When K2Rh2Se3S (space group Cm) is calculated with LAK (remark: doubtful: it includes the strain energy of another functional's geometry), the alloy formation enthalpy from the P-3m1 parent compounds KRhSe2 and KRhS2 is 7.903 meV per atom.
We ran LAK on monoclinic K2Rh2SeS3 (space group Cm) (remark: doubtful: it includes the strain energy of another functional's geometry) and found that its alloy formation enthalpy from the P-3m1 parent compounds KRhSe2 and KRhS2 is 7.995 meV per atom.